When a sheet of Bi2ScSbSe2Te4 (space group Pm) (1 layer) is calculated with DFT (LDA) (remark: doubtful), the ionization energy is 5.37 eV.

When the (1 0 0) face of tetragonal In1 N4 Sc2 Y1 (space group I4̄m2) (9.3 Å film) is calculated with PW91, the ionization energy is 3.50 eV.

When the (112̄0) face of rhombohedral Ge3 Sn1 (space group R3m) (8.5 Å film, hydrogen-capped) is calculated with DFT-PBEsol, the ionization energy is 4.46 eV.

When the (11-20) surface of GaAlAs2 (space group R3m) (8.0 Å film) is calculated with DFT-HSE06, the ionization energy is 5.60 eV.